Simulation summary

Q: What does PBE give for WSiC₂ [P6₃mc] (-4.5% [0001] uniaxial strain)?
A: The average lateral strain is 1.235 %.

Q: What does PBEsol give for WCrSe₆ [P4/mmm]?
A: The crystal density is 5.260 g/cm3, the mean distance to the closest neighbouring atom is 2.393 Å, the a is 4.831 Å, the unit-cell parameter c is 9.598 Å and the mean Se-site bond distance (CN = 2) is 2.410 Å.

Task: estimate the vdW-DF-C09 result for Pb2TiNbO6 [P4/mmm].
Answer: net magnetization 0.0 μB per atom

Task: estimate the AM05 result for ThNi₂Ge₂ [I4/mmm].
Answer: calculated electronic band gap 0.0 eV

Q: What does PBEsol give for CrCl2 [Pnn2] (-2.4% biaxial strain in the (001) plane) (remark: doubtful)?
A: The effective mass of electrons is 1.51 mₑ.

Task: estimate the PBE result for Sc2GaN3 [P-3m1].
Answer: frequency of the lowest Γ-point optical mode (negative values denote imaginary frequencies) 109.1 cm⁻¹

Q: What does PBEsol give for a sheet of TiSSe (remark: doubtful)?
A: The WF is 5.4 eV.

Q: What does LDA give for NiCu [C2/m] (-1.2% [010] uniaxial strain)?
A: The distance from Ni to its farthest first-shell neighbor is 2.479 Å and the average lateral strain is 0.392 %.

Q: What does MACE-MPA-0 (machine-learned potential) give for AgRu [P6̄m2] (remark: without LO-TO splitting)?
A: The top zone-centre optical mode is 161 cm⁻¹.

Task: estimate the PBE+U result for NaBa₂Fe₃O₆ [Fmmm].
Answer: net magnetization 0.0 μB per atom

Q: What does r2SCAN+D3(BJ) give for ordered In₀.₂₅Ga₀.₇₅Se [P3m1]?
A: The a is 3.816 Å, the unit-cell parameter c is 16.29 Å, the crystal density is 5.171 g/cm3 and the mean distance to the closest neighbouring atom is 2.495 Å.

Q: What does PBEsol give for an isolated sheet of NiO?
A: The WF is 5.0 eV.

Task: estimate the PET-MAD-S 1.6+D3(BJ) (machine-learned potential) result for InGaAlSb₃ [P3m1] (+2% [11̄00] uniaxial strain).
Answer: mean atomic volume 31 Å³ per atom

Task: estimate the r2SCAN+rVV10 result for Sn [Fm3̄m].
Answer: D(E) averaged from about 0.2 eV below to about 0.2 eV above EF 0.504 states/eV per atom

Q: What does PBE give for ordered Rb₀.₆Na₀.₄Br [I4/mmm] (+4.5% (001) biaxial strain)?
A: The a is 4.988 Å, the unit-cell parameter c is 32.63 Å, the crystal density is 2.871 g/cm3, the mean distance to the closest neighbouring atom is 3.174 Å, the minimum first-shell distance around Rb is 3.258 Å and the distance from Rb to its farthest first-shell neighbor is 3.538 Å.

Q: What does GFN1-xTB (tight binding) give for In₂Ga₃AlP₆ [P3m1]?
A: The VRH shear modulus G is 32.82 GPa, the aggregate Young's modulus Y (VRH) is 85.27 GPa, the elastic stiffness c11 is 115.5 GPa, the elastic stiffness c12 is 49.31 GPa, the elastic stiffness c13 is 40.09 GPa and the elastic stiffness c33 is 148.9 GPa.